formula, system, theory, remark, ¹⁷O quadrupole coupling C_Q (eQV_zz/h) [MHz], quadrupolar asymmetry
amorphous InGaZnO4 quenched at 270 K/ps, "O atom (bonded to 2 In and 1 Ga; 3.79 Å from the defect) at interstitial H (charge -1; as a hydroxyl; nearest metals Zn at 2.6 Å, In at 2.7 Å, In at 2.7 Å, In at 2.7 Å and In at 2.9 Å)", r²SCAN, "such values missed their lab check; a learned potential made the glass; it may ionize in a larger cell; metals trap two of the electrons, and in HSE06 such forms are almost never as stable as charge +1", 4.55, 0.28